At the r2SCAN+U level, a (001)-oriented surface of double perovskite WMnCa<sub>2</sub>O<sub>6</sub> (outermost layer O, subsurface 2 Ca, from the bulk band edges) shows an electron affinity of 1.4 eV.
According to r2SCAN+rVV10, a (110)-oriented surface of monoclinic SnSiS<sub>3</sub> (space group P2<sub>1</sub>/c, No. 14) (outermost layer Sn, subsurface 3 S, from the bulk band edges) has an electron affinity of 3.8 eV.
At the HSE level, a (10-12)-oriented surface of hexagonal FeCa<sub>6</sub>N<sub>5</sub> (space group P6<sub>3</sub>/mcm, No. 193) (outermost layer Ca, subsurface N, Ca, N, Ca and N, from the bulk band edges) shows an electron affinity of 0.9 eV.
At the r2SCAN+U level, a (10-11)-oriented surface of trigonal MnZnMgF<sub>6</sub> (space group P-31c, No. 163) (outermost layer F, subsurface F and Zn, from the bulk band edges) shows an electron affinity of 2.6 eV.
According to HSE, a (100)-oriented surface of monoclinic BaNiS<sub>2</sub>O<sub>8</sub> (space group C2/m, No. 12) (outermost layer O, subsurface O and S, from the bulk band edges) has an electron affinity of 3.1 eV.
At the r²SCAN level, a (10-1)-oriented surface of monoclinic GaSi<sub>3</sub>C<sub>3</sub>N (space group Pm, No. 6) (outermost layer C, subsurface Si, from the bulk band edges) shows an electron affinity of 3.7 eV.
According to HSE, the (001) surface of La3BO3N2 (space group Pnma) (ending in La over O, from the bulk band edges) has an electron affinity of 1.2 eV.
At the HSE level, a (101)-oriented surface of orthorhombic AlCuSeS (space group I2<sub>1</sub>2<sub>1</sub>2<sub>1</sub>, No. 24) (outermost layer Cu, subsurface Se, from the bulk band edges) shows an electron affinity of 3.3 eV.
At the r²SCAN level, a (001)-oriented surface of tetragonal HgCu<sub>2</sub>SiSe<sub>4</sub> (space group I-42m, No. 121) (outermost layer half a layer of Cu, subsurface 2 Se, from the bulk band edges) shows an electron affinity of 4.5 eV.
According to HSE, a (011)-oriented surface of monoclinic Ag<sub>2</sub>TeO<sub>3</sub> (space group P2<sub>1</sub>/c, No. 14) (outermost layer O, subsurface Te, from the bulk band edges) has an electron affinity of 2.7 eV.
At the HSE level, a (010)-oriented surface of orthorhombic AlLaBa<sub>2</sub>Te<sub>5</sub> (space group Cmc2<sub>1</sub>, No. 36) (outermost layer Te, subsurface Te, from the bulk band edges) shows an electron affinity of 4.4 eV.
At the HSE level, the (102) surface of Bi2ErO4Cl (space group P4/mmm) (outermost layer O, subsurface O and Bi, from the bulk band edges) (remark: 4f levels left out) shows an electron affinity of 4.0 eV.
According to HSE, a (10-11)-oriented surface of rhombohedral Ru<sub>3</sub>Nb<sub>2</sub>Ge<sub>2</sub> (space group R3m, No. 160) (outermost layer half a layer of Ge, subsurface Nb, from the bulk band edges) has an electron affinity of 3.4 eV.
At the HSE level, a (20-1)-oriented surface of monoclinic SnCa<sub>2</sub>O<sub>2</sub>S<sub>2</sub> (space group C2/m, No. 12) (outermost layer Ca, subsurface O, from the bulk band edges) shows an electron affinity of 1.9 eV.
According to HSE, the (061) surface of CdC10N2H8I2 (space group Cmmm) (ending in 2 H (out of CdC2N2H4) over 2 H, half a plane of C8I2, CdC2N2H2 (out of CdC2N2H4) and 2 H, from the bulk band edges) has an electron affinity of 3.1 eV.
At the r²SCAN level, a (010)-oriented surface of orthorhombic TiBaO<sub>3</sub> (space group C222<sub>1</sub>, No. 20) (outermost layer 2 O, subsurface Ba<sub>2</sub>Ti<sub>2</sub>O<sub>2</sub>, from the bulk band edges) shows an electron affinity of 2.4 eV. As measured, TiBaO3 (P4mm) has an electron affinity of 3.82 eV.